## CdBr2 on Mo0.25W0.75Se2
r2SCAN+rVV10 with HSE06 band edges results
conduction-band offset (CdBr2 minus Mo0.25W0.75Se2): 0.0774 eV

## GeH/In2Se3-up bilayer
r2SCAN+rVV10 with HSE06 band edges results
remark: unreliable, as it has next to no gap
conduction-band offset (GeH minus In2Se3-up): 1.73 eV

## WSe2/BiBrTe bilayer
r2SCAN+rVV10 with HSE06 band edges results
conduction-band offset (WSe2 minus BiBrTe): 0.968 eV

## TiNBr/Mo0.75W0.25S2 bilayer
r2SCAN+rVV10 with HSE06 band edges results
conduction-band offset (TiNBr minus Mo0.75W0.25S2): -1.27 eV

## CF/PtTeS bilayer
r2SCAN+rVV10 with HSE06 band edges results
conduction-band offset (CF minus PtTeS): 1.29 eV

## Bi2Te2Se/GeI2 bilayer
r2SCAN+rVV10 with HSE06 band edges results
conduction-band offset (Bi2Te2Se minus GeI2): -1.37 eV

## Ca(OH)2/MoSTe bilayer
r2SCAN+rVV10 with HSE06 band edges results
conduction-band offset (Ca(OH)2 minus MoSTe): 2.20 eV

## MgAl2Se4/Mo0.75W0.25Te2 bilayer
r2SCAN+rVV10 with HSE06 band edges results
conduction-band offset (MgAl2Se4 minus Mo0.75W0.25Te2): 0.380 eV

## In2Se3-tet/ZrS3 bilayer
r2SCAN+rVV10 with HSE06 band edges results
conduction-band offset (In2Se3-tet minus ZrS3): 0.607 eV

## arsenene on SnSb2Te4
r2SCAN+rVV10 with HSE06 band edges results
conduction-band offset (arsenene minus SnSb2Te4): 0.859 eV

## MoSi2N4 on SnSe2
r2SCAN+rVV10 with HSE06 band edges results
conduction-band offset (MoSi2N4 minus SnSe2): 1.45 eV

## WS2 on MoSSe
r2SCAN+rVV10 with HSE06 band edges results
conduction-band offset (WS2 minus MoSSe): -0.138 eV

## PtS2/HfSe2 bilayer
r2SCAN+rVV10 with HSE06 band edges results
conduction-band offset (PtS2 minus HfSe2): 0.485 eV

## YOI on SiH
r2SCAN+rVV10 with HSE06 band edges results
conduction-band offset (YOI minus SiH): 0.245 eV

## PbFI/PdSe2 bilayer
r2SCAN+rVV10 with HSE06 band edges results
conduction-band offset (PbFI minus PdSe2): -0.508 eV

## WTeSe/GaSe bilayer
r2SCAN+rVV10 with HSE06 band edges results
conduction-band offset (WTeSe minus GaSe): -0.567 eV

## HfSeS/PdSe2 bilayer
r2SCAN+rVV10 with HSE06 band edges results
conduction-band offset (HfSeS minus PdSe2): -0.974 eV

## MoTeS/ZrSSe bilayer
r2SCAN+rVV10 with HSE06 band edges results
conduction-band offset (MoTeS minus ZrSSe): 0.194 eV

## HfS2/BiITe bilayer
r2SCAN+rVV10 with HSE06 band edges results
conduction-band offset (HfS2 minus BiITe): -0.214 eV

## MoSe2 on In2Se3-tet
r2SCAN+rVV10 with HSE06 band edges results
conduction-band offset (MoSe2 minus In2Se3-tet): 0.167 eV

## WSSe/SnS2 bilayer
r2SCAN+rVV10 with HSE06 band edges results
conduction-band offset (WSSe minus SnS2): 1.55 eV

## Mo0.25W0.75S2/WS2 bilayer
r2SCAN+rVV10 with HSE06 band edges results
conduction-band offset (Mo0.25W0.75S2 minus WS2): -0.101 eV

## Sb2Te2Se/Bi2Te2Se bilayer
r2SCAN+rVV10 with HSE06 band edges results
conduction-band offset (Sb2Te2Se minus Bi2Te2Se): 0.546 eV

## GeI2 on Mo0.75W0.25Se2
r2SCAN+rVV10 with HSE06 band edges results
conduction-band offset (GeI2 minus Mo0.75W0.25Se2): 0.164 eV